GeSi3O8 (P321), P321 order with 12% unlike pairs; rigid-ion Morse (force field); energy relative to the P3 order: 1.383 meV/atom